V2NiSb2 (P-6m2, No. 187)
functional: r2SCAN+rVV10
largest atomic magnetic moment: 2.07 μ_B
volume magnetization μ_0M: 0.00 T
absolute DOS spin polarization at E_F: 0.0 %
ferromagnetic stabilization energy relative to the lowest competing magnetic order: -147.9 meV per magnetic atom

MgNi3B2 (P6222, No. 180)
functional: r2SCAN
shear modulus: 97 GPa
Young's modulus of elasticity: 252 GPa

Gd2IrAu3Ga4 (P4mm)
functional: r2SCAN
V/N: 19.4 Å^3/atom

CaSn2F6 (Ibam, No. 72)
functional: PBE
formation enthalpy: -2.80 eV atom⁻¹

K2Mn5Cl12 (C2/m, No. 12)
functional: r2SCAN+U+rVV10
V/N: 24.0 Å^3/atom

RbNiCrF6 (P42/mmc)
functional: r2SCAN
computed electronic band gap: 2.66 eV

Ca3InGeI5 (P3m1, No. 156), start: r²SCAN
functional: G0W0@r2SCAN
lowest direct E_g^QP (G0W0 from r2SCAN): 1.56 eV
direct QP gap minus fundamental QP gap (G_0W_0 from r2SCAN): 0.14 eV

Eu2BrF3 (P-3m1, No. 164)
functional: r2SCAN+U, with Eu²⁺ and U = 5 eV
r2SCAN+U bandgap with 4f electrons treated as valence: 3.13 eV